Simulation summary

* GaN, interstitial Ta atom, net spin moment: 1 μB for charge +2, 0 μB for charge +1, metastable defect configuration for charge +1: DD-r2SCAN (remark: the same atoms are lower as another defect; a lower electronic state was found; such values missed their lab check) relaxation energy in charge state +2, from the equilibrium geometry of charge state +1 0.62 eV, relaxation energy in charge state +1, from the equilibrium geometry of charge state +2 0.83 eV
* bare wurtzite ZnO(10-10), reaction WF5* → WF4* + F* (further dissociation; following WF6 → WF5* + F*; the grafted W is bonded to one O of the surface), 1.34 nm² cell: RPBE//r2SCAN+rVV10 (remark: not checked against measurements; the initial surface has a lower form) reaction energy, E(products) − E(reactants) 0.06 eV, E_rxn to the product, at the best site located -1.10 eV
* 2H-MoS2 (P63/mmc) with Hf on 4.17% of the Mo sites (7.7×10²⁰ cm⁻³), bulk layered crystal, periodic array of neutral dopants, at the undoped r2SCAN+rVV10 lattice, no spin-orbit coupling: LAK on r2SCAN+rVV10 geometries (remark: not checked against measurements; its carriers just fill a band of the ordered array, and might be free in a random alloy) energy of the conduction valley at K relative to the band edge in the undoped host 0.039 eV, change on doping in the energy of the conduction valley at K relative to the band edge 0.023 eV
* amorphous InGaZnO4 with 6.9 OH per nm², Co atom (in a molecule with no bond to the surface; bonded to 7 C) of intact adsorbed CoCp(CO)2, coverage 0.86 per nm²: r2SCAN on r2SCAN+rVV10 geometries (remark: one small patch, and a learned potential made the glass; the surface is metastable, as it has a lower form) ground-state Bader charge of Co 0.56 e, Bader atomic charge q(Co) in the core-hole final state, hole charge counted 0.47 e, adsorbate's uptake of Bader electrons in response to core ionisation (overstates the charge transfer) 0.09
* reaction C2H2* → 2 CH* on Al-terminated θ-CuAl2(001) precovered with 5.5 N per nm², surface cell area 1.46 nm²: harmonic transition-state theory on rev-vdW-DF2 (remark: this method missed its lab check on clean surfaces' barriers; the surface itself rearranges; the layer rearranges into a higher form than its reference, and a lower one may exist; an adsorbed state may be short-lived; the barrier may be too high, as the path starts above the reactants' lowest state) log10 k_fwd (s⁻¹) at 200 °C 2.4, log10 k_fwd (s⁻¹) at 300 °C 4.2, log10 k_fwd (s⁻¹) at 400 °C 5.5
* amorphous InGaZnO_x (In/Ga/Zn molar ratio 1/4/1), O atom (neighbours Zn at 1.88 Å (which has 4 O), Ga at 1.88 Å (4 O), Ga at 1.90 Å (5 O); 2.03 Å from the defect) at an O vacancy (charge +2; the missing O was bonded to 1 In, 2 Ga and 1 Zn; nearest metals Ga at 1.9 Å, Zn at 2.2 Å, In at 2.3 Å, Ga at 2.4 Å and Ga at 3.5 Å): HSE06 on r2SCAN geometries (remark: such values missed their lab check; a learned potential made the glass; includes a lasting rearrangement of the glass) ¹⁷O quadrupolar coupling constant C_Q 6.47 MHz, ηQ 0.37
* reaction Co(acac)3* → Co(CH3C(O)CHC(CH2)O)(acac)2* + H* on Si-terminated CoSi2(111) precovered with 2.0 N(CH3)2 per nm², 1.49 nm² cell, acac: acetylacetonate: harmonic transition-state theory on RPBE//rev-vdW-DF2 (remark: may be too fast, as any rise to the separated fragments isn't counted) log10(reaction probability per collision from the gas) at 300 °C, site blocking by the layer ignored -37.0
* excess Ir atom in non-crystalline La2O3, averaged over the lowest-energy site in each cell: HSE06 on r2SCAN geometries (remark: not checked against measurements; a learned potential made the glass; charge or spin leaves the guest in some cells; an electronic state is unsure) ε(−/0) − Ev 3.29 eV
* O-site vacancy in amorphous quaternary In–Ga–Zn–O, In:Ga:Zn = 1:3:6, mean across sites: r2SCAN + transition-state theory (remark: a learned potential made the glass; not checked against measurements) log10 of the vacancy jump rate in Hz at 100 °C, lowest-barrier jump, charge state +2 3.5, log10 of the vacancy jump rate in Hz at 250 °C, lowest-barrier jump, charge state +2 6.2
* amorphous indium-gallium oxide (1:2 In:Ga), Ga atom (bonded to 4 O and 1 H; to 5 O without the defect; 1.79 Å from the defect) at an O vacancy holding one H (charge -1; as H on metal; the missing O was bonded to 1 In and 3 Ga; nearest metals Ga at 1.4 Å, Ga at 2.0 Å, Ga at 2.3 Å, In at 3.1 Å and Ga at 3.3 Å): HSE06 on r2SCAN geometries (remark: such values missed their lab check; a learned potential made the glass; metals trap two of the electrons, and in HSE06 such forms are almost never as stable as charge +1) ⁷¹Ga quadrupolar coupling constant C_Q -13.5 MHz
* zinc-blende GeSi in F-43m, Cd on Si's site, ordered model, charge -2, no free-carrier scattering: HSE06 (partly with r2SCAN force constants) + T-matrix and Boltzmann transport (remark: the same calculation in r2SCAN missed its lab check on dopants that give free carriers; the real, disordered material conducts heat much less well) 300 K lattice thermal conductivity at a defect density of 1E17 cm-3 131 W m-1 K-1, lattice thermal conductivity at 300 K for a defect concentration of 1 × 10¹⁸ cm⁻³ 119 W m-1 K-1, phononic thermal conductivity at 300 K with 1 × 10¹⁹ defects per cubic centimetre 87.2 W m-1 K-1, phononic thermal conductivity at 300 K with 1 × 10²⁰ defects per cubic centimeter 42.7 W m-1 K-1, phononic thermal conductivity at 300 K with 1 × 10²¹ defects per cubic centimetre 15.9 W m-1 K-1
* the aqueous oxidation of the Si-Si bond of Si(OH)-Si at a corner of a ten-atom cage cut from silicon and capped with H, as on a (111) face (a cluster model of silicon) by ClO⁻, 3 further explicit waters, etchant at 1 mol/L, one-step oxidation: LC-ωPBE-D3(BJ)/SMD//B3LYP-D4 (remark: this method missed its lab check) Gibbs energy change ΔG for forming the prereaction complex from the separated reactants at 25 °C 15.0 kJ mol⁻¹, Gibbs energy of the transition state relative to the separated reactants (2 Si-O bonds form, Si-Si breaks and O-Cl breaks, 25 °C) 47.5 kJ/mol, ΔG(separated reactants → product complex) at 25 °C -449.2 kJ mol⁻¹
* V_O defect in the interface region of a-Hf0.5Zr0.5O2 on a-SiO2, distance from interface 1 into the amorphous Hf0.5Zr0.5O2: 1.2 Å: TASK (remark: one site in one model; a nearby site is lower; a lower state of another sort isn't counted; a lower structure may be missing; the same calculation in HSE06 missed its lab check) trap energy ET − EV for the +2/0 transition, with respect to the a-Hf0.5Zr0.5O2 valence band 3.61 eV
* AbC AbC-stacked HfSSe/ZrS2 heterobilayer with HfSSe on top, ordered Se-Hf-S from the bottom, bottom-up stacking notation, uppercase anions, strained into a commensurate 1×1 cell: HSE06 on r2SCAN+rVV10 geometries (remark: not checked against measurements) valence band edge Ev at the zone centre relative to the vacuum above the top surface -6.339 eV, VBM weight on layer 1 from the bottom 0.00 %, VBM weight on layer 2 from the bottom 100 %, CB edge position (M point) vs. top vacuum level -5.045 eV, contribution of layer 1 from the bottom to the conduction band minimum 97 %, contribution of layer 2 from the bottom to the conduction band minimum 3 %
* H/Si(100)-(2×1) at 1 ML coverage (one H on each dimerized Si), band of the C-C stretch of CH bonded to two C and Ru (mixed with the bend of CH bonded to two C and Ru; the 3rd highest in wavenumber of 3 such; 2 modes per cell) at the reacting site after the step Si-H* + Ru(EtCp)(dmpd) → Si-Ru(EtCp)* + Hdmpd (dmpd = 2,4-dimethylpentadienyl), cell area 1.2 nm²: PBEsol (remark: the product may have lower forms) mean harmonic wavenumber weighted by IR intensity 1349 cm⁻¹
* 4H-SiC, pair made of C-site N and C-site P, global-minimum configuration found for each charge state: HSE06 (remark: the pair may not be bound; not checked against measurements) change in defect formation energy at -1.5% volumetric strain under hydrostatic deformation, charge state +2, Fermi level at the VBM 197 meV, change in defect formation energy at +1.5% volumetric strain under hydrostatic deformation, charge state +2, Fermi level at the VBM -190 meV, formation energy at -2% (001) biaxial strain relative to the unstrained crystal, charge state +2, Fermi level at the valence band maximum 658 meV, formation energy at +2% (001) biaxial strain relative to the unstrained crystal, charge state +2, Fermi level at the valence band maximum -285 meV, formation enthalpy change of the defect in charge state +2 with uniaxial loading along [100] to -1% strain, preferred orientation, Fermi energy at the valence-band edge 231 meV, formation enthalpy change of the defect in charge state +2 with uniaxial loading along [100] to +1% strain, preferred orientation, Fermi energy at the valence-band edge -24 meV
* neutral complex [Zr(C6H6NO6)(OH)(H2O)3] in water, dodecahedral, singlet, ligand bound by 1 amine N and 3 carboxyl O; ligand, in any protonation state: nitrilotriacetate: ωB97M-V/SMD//B3LYP-D4 with 12 explicit outer waters summed IAO partial charge of the outer waters 0.11 e
* clean (-111) face of m-ZrO2, reaction Zr(NMe2)4 → Zr(NMe2)3* + NMe2* (dissociative adsorption), 1.33 nm² supercell: r2SCAN+rVV10 (remark: other bonds change too) theoretical thin-slab band gap including surface states with the products adsorbed 2.27 eV
* the transition state for diffusion of O into the Mo/Si-terminated tetragonal MoSi2(110) surface, the most weakly bound atom of an adsorbed layer of 9.3 O atoms/nm² (5 per cell), with the others left on the surface, between its most stable site up to 2.15 Å deep and that 2.15 to 4.3 Å deep: rev-vdW-DF2 (remark: the saddle leads to a state with a displaced host atom) vertical position of O above the clean surface's outermost atoms -1.93 Å, r(O–nearest Si) 1.68 Å, r(O–nearest Mo) 2.07 Å, distance between O and its nearest O neighbour in the adsorbed layer 3.62 Å, Bader charge of the oxygen atom -1.56 e
* Al–F bond cleavage in AlF2(H2O)3-F by HF in aqueous solution, 3 added explicit waters, c(etchant) = 1 mol/L, via initial addition of the new group to the metal: ωB97M-V/SMD//B3LYP-D4 (remark: this method missed its lab check) electronic energy of the exit-channel complex relative to the separated-reactant asymptote -63.2 kJ mol⁻¹
* BN in F-43m, no. 216, interstitial N, total spin moment of 1 μB in the 0 charge state and 0 μB in the -1 charge state: HISS mass-weighted displacement ΔQ between charge states 0 and -1 0.64 amu^½ Å, largest single-atom relaxation between charge states 0 and -1 0.07 Å
* reaction Zr(CH3NCH2)(N(CH3)2)3* → Zr(N(CH3)2)3* + CH3NCH2* on Al-terminated D023-ZrAl3(110): RPBE//rev-vdW-DF2 activation barrier relative to the adsorbed reactant 1.01 eV
* Al substituting for Ti at the coincidence interface of C54 TiSi2(001) with bcc Ta(110), one solute per 1.18 nm² of interface, 6:15 commensurate surface cells, twist angle 10.7°, in-plane strains of 1.6% and 0.2% in Ta, axes chosen so that a < b < c: RPBE (remark: not checked against measurements; an idealized interface, with no sites tried inside the Ta) energy of the solute at its most stable segregation site minus that on a substitutional site in bulk TiSi2 -1.86 eV
* amorphous In-Ga-Zn oxide (In:Ga:Zn = 3:2:1), O atom (neighbours Ga at 1.85 Å (which has 4 O), Ga at 2.00 Å (4 O), In at 2.21 Å (6 O), In at 2.32 Å (5 O); 3.21 Å from the defect) at interstitial H (charge -1; as H on metal; nearest metals In at 1.8 Å, In at 1.9 Å, Ga at 2.9 Å, Ga at 3.0 Å and Ga at 3.1 Å): HSE06 on r2SCAN geometries (remark: such values missed their lab check; a learned potential made the glass; usually not the lowest form at this charge; includes a lasting rearrangement of the glass) ¹⁷O quadrupolar coupling constant C_Q -2.53 MHz, ηQ 0.35
* Si2CN4 in Aea2, no. 41, Si-site Nb: DD-RSH-CAM (remark: this method missed its lab check on levels) zero-phonon line (ZPL) for electron capture at q = +1 4.06 eV, Franck–Condon relaxation energy on electron trapping by the +1 charge state 0.85 eV, mean phonon energy of the q → q − 1 electron-capture transition with q = +1 128 meV, classical barrier height Eb for radiationless electron capture at defect charge +1 3.05 eV, vertical emission energy for radiative electron capture by the +1 state 3.21 eV, emission FWHM at 300 K for electron capture in charge state +1 0.78 eV
* step N2H4* → NH2NH* + H* on TMM-precovered Ru(0001) (2.9 TMM/nm²), 1.02 nm² cell, tmm: trimethylenemethane: rev-vdW-DF2 (remark: this method missed its lab check on clean surfaces' barriers) activation barrier relative to the adsorbed reactant 0.72 eV, transition-state energy relative to the separately adsorbed products 1.35 eV, change in transition-state energy from the clean surface, with both energies relative to the gas 0.94 eV
* amorphous SiO2 bearing 4.1 OH groups per square nanometer, N atom (in C6H18N3Ta; bonded to 2 C and Ta; one of 3 alike) of the adsorbed product of the step O-H* + O-Ta(NMe2)4* → (O)2Ta(NMe2)3* + HNMe2 (earlier: Ta(NMe2)5 binds at O-H and loses NMe2 as HNMe2), θ = 0.69 nm⁻²: r2SCAN ΔSCF on r2SCAN+rVV10 geometries (remark: not checked against measurements; one small patch, and a learned potential made the glass; the surface is metastable, as it has a lower form; the product may have lower forms) ΔBE(N 1s) referenced to N with 2 C neighbors and one Ta neighbor in gaseous Ta(NMe2)5, 5-atom average 0.85 eV, initial-state term of the N 1s BE shift, ref. N bonded to 2 C and Ta in gaseous Ta(NMe2)5 (average of 5 such atoms) 1.38 eV, screening part of the nitrogen 1s chemical shift, ref. N bound to 2 C and Ta in gaseous PDMAT, averaged over 5 such atoms -0.53 eV
* Hf-substituted wurtzite AlN (cation-site fraction 6.25%) with compensating cation vacancies (cation-site fraction 2.08%), (0001) film, -3% biaxial strain, one Al44Hf3N48 SQS, lowest-barrier unconstrained switching path found, 48 f.u.: r2SCAN (remark: not checked against measurements) polarization switching barrier 79.7 meV per formula unit
* β-Si3N4(0001) (6.0 OH/nm², 6.0 NH/nm²), N atom (in C12H33N4Zr; bonded to H, 2 C and Zr; donating an H bond to O) of reacted Zr(NEtMe)4 (turned into C12H33N4Zr (with H from the slab, on O)), θ = 0.67 nm⁻²: HSE06 ΔSCF on r2SCAN+rVV10 geometries (remark: its lab check passed, but had no case like this; the surface is metastable, as it has a lower form; other products may be lower) EB(N 1s) (adsorbate-free surface E_vac = 0, calibrated to one experimental line) 405.56 eV, N 1s binding energy shift relative to the substrate peak 2.65 eV
* gaseous CF3C≡CH, name: 3,3,3-trifluoropropyne: G0W0@ωB97X-D3(BJ)//ωB97X-D3(BJ) (remark: not checked against measurements) vertical ionization energy from occupied level 7 (counted from the HOMO, degenerate levels as one) 20.7 eV, vertical ionization energy from occupied level 8 (counted from the HOMO, degenerate levels as one) 21.4 eV, vertical ionization energy from occupied level 9 (counted from the HOMO, degenerate levels as one) 24.2 eV, vertical ionization energy from occupied level 10 (counted from the HOMO, degenerate levels as one) 26.1 eV, vertical ionization energy from occupied level 11 (counted from the HOMO, degenerate levels as one) 38.6 eV, vertical ionization energy from occupied level 12 (counted from the HOMO, degenerate levels as one) 41.2 eV
* HfN in Fm-3m, no. 225, vacancy-mediated migration of Ga, N-site substitutional–vacancy pair, vacancy also on the N site: RPBE on r2SCAN geometries (remark: not checked against measurements) solute–vacancy binding energy (positive = attractive) 0.21 eV
* N_O + H near the interface of amorphous Al2O3 on amorphous InGaZnO4, distance from interface 1 into the amorphous InGaZnO4: 0.2 Å: TASK (remark: one site in one model; a metastable level in HSE06; the glass itself may hold the carrier; the passivant doesn't stay bonded at the defect; includes a wider rearrangement of the stack; its depth differs with its charge; the same calculation in HSE06 missed its lab check) trap energy ET − EV for the +4/+3 transition, with respect to the a-InGaZnO4 valence band 1.66 eV